[HSE] BaCo2S3 (Cmcm): maximum spin magnetic moment on a single atom = 2.431 Bohr magnetons
[HISS] Co3CuS8 (R-3), Ni on the Co site, 1 of 6 replaced: maximum spin magnetic moment on a single atom = 1.448 Bohr magnetons
[r²SCAN+SOC] Na2UI6 (R-3): maximum spin magnetic moment on a single atom = 2.107 Bohr magnetons, maximum magnitude of the site-projected orbital moment = 1.191 Bohr magnetons
[HSE] AgCuF6 (R-3), (11-20) face, t_film = 10.5 Å (remark: doubtful): maximum spin magnetic moment on a single atom = 1.240 Bohr magnetons